First-principles data

crystal, symmetry, method, result
TaCu3Po2Se2, Cmm2, r2SCAN+rVV10 shifted to the HSE06 gap, refractive index n (λ → ∞) 3.01; electronic part of the relative permittivity (εel) 9.03; n(589 nm) 3.63; birefringence Δn at long wavelengths 0.202; Δn at 589 nm 0.332; direct absorption onset at α = 1 μm⁻¹ 2.15 eV
Ti4GaSbN2, P-6m2, r²SCAN, per-atom electron population of the occupied Sb(5s) states 1.6; mean energy of the filled antimony 5s states measured from the Fermi level -10.49 eV; per-atom electron population of the occupied Sb(5p) states 3.4; mean energy of the filled antimony 5p states measured from the Fermi level -4.32 eV; per-atom electron population of the occupied N(2p) states 4.1; mean energy of the filled nitrogen 2p states measured from the Fermi level -5.60 eV